Computed values

| Compound | Symmetry | System | Method | Remark | Result |
|---|---|---|---|---|---|
| CoAgAl | I4mm | - | r2SCAN | doubtful | DOS near EF (about ±0.2 eV) 0.448 states/eV per atom |
| NaSi | Pm-3m | - | PBEsol | - | DOS near EF (about ±0.2 eV) 0.402 states/eV per atom; Fermi-surface average of vF 11.29 10⁵ m/s; total-energy difference E − E_C2/c 465.9 meV per atom |
| WTaN2 | No. 25 | (100)-plane biaxial strain: +3%, cell clamped out of plane | PBE | - | DOS near EF (about ±0.2 eV) 0.440 states/eV per atom; Fermi-surface average of vF 4.570 10⁵ m/s; energy difference ΔE with respect to the unstrained lattice 44.58 meV per atom; average in-plane stress (tensile positive) 21.36 GPa |
| GeSi3C3Sn | P3m1 | at 9 GPa | LDA | - | DOS near EF (about ±0.2 eV) 0.174 states/eV per atom |
| Zr7Nb2 | P-6m2 | - | PBEsol | - | DOS near EF (about ±0.2 eV) 1.201 states/eV per atom |
| Hg2CoHf3Y3 | No. 38 | - | r2SCAN | - | DOS near EF (about ±0.2 eV) 1.155 states/eV per atom |
| Zn2AgAuLi2 | No. 187 | - | RPBE | - | DOS near EF (about ±0.2 eV) 0.326 states/eV per atom |
| HfTiCN | No. 160 | at the lattice parameters of TiTaCN | revTPSS | - | DOS near EF (about ±0.2 eV) 0.279 states/eV per atom; Fermi-surface average of vF 7.101 10⁵ m/s |